According to PET-OMat-S (machine-learned potential), CaAu2Si2 (I4/mmm) (remark: without LO-TO splitting) has a highest optical phonon frequency at Γ of 428 cm-1. According to PET-OMat-S (machine-learned potential), Rb3AgI4 (Cmmm) (remark: without LO-TO splitting) has a highest optical phonon frequency at Γ of 159 cm-1. At the PBEsol level, ordered HgS0.2Se0.4Te0.4 (R3m) (remark: without LO-TO splitting) shows a highest optical phonon frequency at Γ of 244 cm-1. According to LDA, NiAlGe (F-43m) (at 12 GPa) (remark: without LO-TO splitting) has a highest optical phonon frequency at Γ of 335 cm-1.